First-principles data

crystal, system, functional, remark, result
"SiH₂I on tetragonal MoSi₂(112), Si-terminated, precovered with PF₃ (4.0 nm⁻²)", lateral cell area: 1.24 nm², rev-vdW-DF2, the surface itself rearranges; the layer rearranges into a lower form than its reference; an adsorbed state may be short-lived; the layer has a lower arrangement that the search missed; the search may have missed a lower arrangement of the layer, shortest bond from adsorbate Si to surface Si 2.37 Å; maximum Si-H bond length within the adsorbate 1.50 Å; d_Si–I of the adsorbed species 2.47 Å
"SiH₃SiH₂SiH₂–ScSi(010) adsorption system (scandium/silicon surface termination, Miller indices in the c < a < b setting)", -, rev-vdW-DF2, an adsorbate has partly split, shortest bond from adsorbate Si to surface Si 2.38 Å; longest Si-Si bond length in the adsorbate 2.90 Å
SiH3 adsorbed on Si-terminated C54-TiSi2(111) precovered with 3.9 (Cp) per nm², 1.82 nm² cell, rev-vdW-DF2, the surface itself rearranges; the layer has a lower arrangement that the search missed, shortest bond from adsorbate Si to surface Si 2.36 Å; nearest surface Ti distance from adsorbate Si 2.53 Å; nearest surface Ti distance from adsorbate H 1.81 Å; maximum Si-H bond length within the adsorbate 1.73 Å
SiH₃ on Si-terminated NiSi₂(111) with 1.7 preadsorbed PF₃ per nm², lateral cell area: 1.15 nm², rev-vdW-DF2, an adsorbed state may be short-lived, shortest bond from adsorbate Si to surface Si 2.34 Å; d_Si–H of the adsorbed species 1.50 Å